Simulation summary

Pt3Ge2Te (space group Pnma), (010) slab | r2SCAN+rVV10 | γ_surf 0.80 J m⁻²
Rb2Si4O9 (space group P-1), (001) slab | r2SCAN | γ_surf 0.19 J m⁻²
HgZn10Tl (space group I41/amd), (110) slab | PBEsol | γ_surf 0.71 J m⁻²
(NH4)4NbW4O15 (space group P-4), (120) surface | r2SCAN | γ_surf 0.80 J m⁻²
Cs2CdSn (space group P42/m), (113) surface | r2SCAN+rVV10 (remark: may be polar) | γ_surf 0.36 J m⁻²
BaAg2(O2)Br2 (space group I4/mmm), (001) slab | r2SCAN+rVV10 | γ_surf 0.27 J m⁻²
Hg2In4Pb3 (space group P-3m1), (0001) slab | r2SCAN | γ_surf 0.37 J m⁻²
YTiTaO6 (yttrium titanium tantalum oxide) (space group P3), (10-11) slab | r2SCAN | γ_surf 0.93 J m⁻²